zinc-blende InP (F-43m), Bi on In's site, net spin 0 μB at charge +2 and 1 μB at charge +1 by HSE → mass-weighted displacement ΔQ between charge states +2 and +1 1.60 amu^½ Å, largest single-atom relaxation between charge states +2 and +1 0.08 Å
bixbyite In2O3, Rh incorporated on the In sublattice, on the In site with 6 O neighbours at a mean 2.18 Å, net spin 2 μB at charge +2 and 1 μB at charge +1 by HISS → mass-weighted displacement ΔQ between charge states +2 and +1 2.15 amu^½ Å, largest single-atom relaxation between charge states +2 and +1 0.18 Å
zincblende GaAs (F-43m), Cl incorporated on the As sublattice, net spin 1 μB at charge +1 and 0 μB at charge 0 by DD-r2SCAN (remark: one charge is never the lowest (negative U)) → mass-weighted displacement ΔQ between charge states +1 and 0 13.49 amu^½ Å, largest single-atom relaxation between charge states +1 and 0 0.92 Å
orthorhombic HfO2 (Pca2_1), N incorporated on the O sublattice, on the O site with 3 Hf neighbours at a mean 2.10 Å, net spin 1 μB at charge +2 and 0 μB at charge +1, in a metastable form at charge +2 by DD-r2SCAN → mass-weighted displacement ΔQ between charge states +2 and +1 3.27 amu^½ Å, largest single-atom relaxation between charge states +2 and +1 0.25 Å
alpha-Al2O3 (R-3c), W in an interstitial position, net spin 2 μB at charge +2 and 1 μB at charge +1 by r²SCAN → mass-weighted displacement ΔQ between charge states +2 and +1 1.03 amu^½ Å, largest single-atom relaxation between charge states +2 and +1 0.07 Å
anatase TiO2 (I4_1/amd), Cr incorporated on the Ti sublattice, net spin 1 μB at charge +3 and 2 μB at charge +2 by DD-r2SCAN (remark: the same atoms are lower as another defect; the spin is unsure) → mass-weighted displacement ΔQ between charge states +3 and +2 2.84 amu^½ Å, largest single-atom relaxation between charge states +3 and +2 0.18 Å
Si-I, As–Si complex (As_Si–Si_i), net spin 1 μB at charge 0 and 0 μB at charge -1 by DD-r2SCAN (remark: it has rearranged away from the named sites) → mass-weighted displacement ΔQ between charge states 0 and -1 5.57 amu^½ Å, largest single-atom relaxation between charge states 0 and -1 0.61 Å
beta-Si3N4 (P63/m), Mg on Si's site next to Ti on Si's site, net spin 0 μB at charge 0 and 1 μB at charge -1, in a metastable form at charge -1 by r²SCAN (remark: the spin is unsure) → mass-weighted displacement ΔQ between charge states 0 and -1 3.40 amu^½ Å, largest single-atom relaxation between charge states 0 and -1 0.60 Å
alpha-quartz SiO2, Ge–Na complex (Ge_Si–Na_i), net spin 1 μB at charge 0 and 0 μB at charge -1, in a metastable form at charge 0 by HSE (remark: it has rearranged away from the named sites; one charge is never the lowest (negative U)) → mass-weighted displacement ΔQ between charge states 0 and -1 2.94 amu^½ Å, largest single-atom relaxation between charge states 0 and -1 0.19 Å
4H-SiC (P63mc), Sc on Si's site next to vanadium (V, which isn't a vacancy) on Si's site, on the quasi-cubic site of Si and the quasi-cubic site of Si, net spin 0 μB at charge 0 and 1 μB at charge -1, in a metastable form at charge 0 by HSE → mass-weighted displacement ΔQ between charge states 0 and -1 0.60 amu^½ Å, largest single-atom relaxation between charge states 0 and -1 0.07 Å
an O vacancy near the interface of Hf0.5Zr0.5O2/SiO2 on Si(001), 2.1 Å into the amorphous SiO2 from interface 2, the first interface of SiO2 with Hf0.5Zr0.5O2, at a site bonded to 2 Si by HSE (remark: one site in one model; a metastable level; includes a wider rearrangement of the stack; not converged with the cell's size; this method missed its lab check) → mass-weighted displacement ΔQ between charge states +2 and +1 3.8 amu^½ Å
wurtzite AlN, Tc incorporated on the Al sublattice, net spin 0 μB at charge 0 and 1 μB at charge -1, in a metastable form at charge -1 by r²SCAN → mass-weighted displacement ΔQ between charge states 0 and -1 1.12 amu^½ Å, largest single-atom relaxation between charge states 0 and -1 0.14 Å
HfZrO4 (Pc), F on O's site next to interstitial H, on the O site with 1 Hf + 2 Zr neighbours at a mean 2.11 Å, net spin 0 μB at charge 0 and 1 μB at charge -1 by HISS (remark: one charge is never the lowest (negative U)) → mass-weighted displacement ΔQ between charge states 0 and -1 2.88 amu^½ Å, largest single-atom relaxation between charge states 0 and -1 0.25 Å
cubic BN (F-43m), interstitial B, net spin 0 μB at charge +1 and 1 μB at charge 0, in a metastable form at charge +1 by HISS → mass-weighted displacement ΔQ between charge states +1 and 0 3.49 amu^½ Å, largest single-atom relaxation between charge states +1 and 0 0.60 Å
cubic ZnSe, As incorporated on the Se sublattice, net spin 0 μB at charge +1 and 1 μB at charge 0 by DD-r2SCAN → mass-weighted displacement ΔQ between charge states +1 and 0 12.82 amu^½ Å, largest single-atom relaxation between charge states +1 and 0 0.77 Å
monoclinic ZrO2 (P2_1/c), Cd incorporated on the Zr sublattice, net spin 0 μB at charge 0 and 1 μB at charge -1 by HISS (remark: one charge is never the lowest (negative U)) → mass-weighted displacement ΔQ between charge states 0 and -1 4.22 amu^½ Å, largest single-atom relaxation between charge states 0 and -1 0.71 Å
a-La2O3/a-HfO2 interface with a nearby oxygen vacancy, 3.5 Å into the amorphous La2O3 from interface 1, at a site bonded to 4 La by HSE (remark: one site in one model; the glass itself may hold the carrier; a lower electronic state wasn't relaxed; includes a wider rearrangement of the stack; not converged with the cell's size; this method missed its lab check; includes rebonding) → mass-weighted displacement ΔQ between charge states 0 and -2 16.3 amu^½ Å
beta-Ga2O3 (C2/m), S incorporated on the O sublattice, on the O site with 3 Ga neighbours at a mean 1.91 Å, net spin 1 μB at charge +1 and 0 μB at charge 0 by HISS (remark: one charge is never the lowest (negative U)) → mass-weighted displacement ΔQ between charge states +1 and 0 2.89 amu^½ Å, largest single-atom relaxation between charge states +1 and 0 0.23 Å
C (Fd-3m), O on C's site, net spin 1 μB at charge +1 and 0 μB at charge 0 by r²SCAN (remark: the spin is unsure; may be a broken-symmetry spin state) → mass-weighted displacement ΔQ between charge states +1 and 0 1.51 amu^½ Å, largest single-atom relaxation between charge states +1 and 0 0.27 Å
hexagonal La2O3, Cu incorporated on the La sublattice, net spin 0 μB at charge 0 and 1 μB at charge -1 by DD-r2SCAN (remark: it has rearranged away from the named sites) → mass-weighted displacement ΔQ between charge states 0 and -1 2.45 amu^½ Å, largest single-atom relaxation between charge states 0 and -1 0.27 Å
interstitial H near the interface of amorphous La2O3 on amorphous SiO2, 3.5 Å into the amorphous SiO2 from interface 2, bonded to 1 O at charge +1, bonded to 1 Si at charge -1 by HSE (remark: one site in one model; one charge is only metastable; not converged with the cell's size; its depth differs with its charge; this method missed its lab check; includes rebonding) → mass-weighted displacement ΔQ between charge states +1 and 0 17.2 amu^½ Å
cubic CdTe, Ta incorporated on the Cd sublattice, net spin 0 μB at charge +3 and 1 μB at charge +2 by HSE → mass-weighted displacement ΔQ between charge states +3 and +2 3.67 amu^½ Å, largest single-atom relaxation between charge states +3 and +2 0.09 Å
diamond-cubic Ge (Fd-3m), B on Ge's site next to a vacancy of Ge, net spin 1 μB at charge -2 and 0 μB at charge -3 by DD-r2SCAN (remark: the pair isn't bound at some charges; less sure for a partly filled level; depends on the cell's size) → mass-weighted displacement ΔQ between charge states -2 and -3 1.59 amu^½ Å, largest single-atom relaxation between charge states -2 and -3 0.07 Å
B1 MgO, Mg-site vacancy, net spin 2 μB at charge 0 and 1 μB at charge -1 by r²SCAN (remark: less sure for a partly filled level) → mass-weighted displacement ΔQ between charge states 0 and -1 0.45 amu^½ Å, largest single-atom relaxation between charge states 0 and -1 0.02 Å
α-GaN, Ca–vacancy complex (Ca_Ga–V_Ga), net spin 1 μB at charge -1 and 2 μB at charge -2, in a metastable form at charge -1 by DD-r2SCAN (remark: may be a broken-symmetry spin state; one charge is never the lowest (negative U); the pair isn't bound at some charges) → mass-weighted displacement ΔQ between charge states -1 and -2 2.30 amu^½ Å, largest single-atom relaxation between charge states -1 and -2 0.25 Å
rhombohedral AlLaO3 (R-3c), Sr incorporated on the La sublattice, net spin 2 μB at charge +1 and 1 μB at charge 0 by HISS → mass-weighted displacement ΔQ between charge states +1 and 0 3.00 amu^½ Å, largest single-atom relaxation between charge states +1 and 0 0.11 Å
monoclinic ZnGaInO4 (P2/m), Si–vacancy complex (Si_Ga–V_In), with its cations ordered, on the In site with 6 O neighbours at a mean 2.19 Å, net spin 2 μB at charge +2 and 1 μB at charge +1 by HSE (remark: the same atoms are lower as another defect) → mass-weighted displacement ΔQ between charge states +2 and +1 3.01 amu^½ Å, largest single-atom relaxation between charge states +2 and +1 0.19 Å
cubic Y2O3 (Ia-3), Ti on Y's site, on the Y site with 6 O neighbours at a mean 2.28 Å, net spin 1 μB at charge +2 and 0 μB at charge +1, in a metastable form at charge +1 by r²SCAN (remark: one charge would lose its carrier to a band) → mass-weighted displacement ΔQ between charge states +2 and +1 3.16 amu^½ Å, largest single-atom relaxation between charge states +2 and +1 0.43 Å
Si2N2O (Cmc21), Fe on Si's site, net spin 4 μB at charge 0 and 5 μB at charge -1 by HISS → mass-weighted displacement ΔQ between charge states 0 and -1 1.10 amu^½ Å, largest single-atom relaxation between charge states 0 and -1 0.10 Å
Mg_Hf near the a-HfO2/a-InGaZn4O7 interface, 0.7 Å into the amorphous HfO2 from interface 1, at a site bonded to 5 O by HSE (remark: one site in one model; involves a charge at which the stack's own anions bond to each other; not converged with the cell's size; this method missed its lab check; includes rebonding) → mass-weighted displacement ΔQ between charge states +2 and 0 17.8 amu^½ Å
wurtzite ZnO (P6_3mc), Te incorporated on the O sublattice, net spin 0 μB at charge +6 and 1 μB at charge +5 by HISS (remark: the same atoms are lower as another defect; it has rearranged away from the named sites; one charge is never the lowest (negative U); an unsure charge correction) → mass-weighted displacement ΔQ between charge states +6 and +5 14.20 amu^½ Å, largest single-atom relaxation between charge states +6 and +5 0.97 Å
tetragonal TiSrO3 (I4/mcm), Cu incorporated on the Ti sublattice, net spin 2 μB at charge -1 and 1 μB at charge -2 by DD-r2SCAN (remark: depends on the cell's size; may include a distortion of the host itself) → mass-weighted displacement ΔQ between charge states -1 and -2 2.49 amu^½ Å, largest single-atom relaxation between charge states -1 and -2 0.15 Å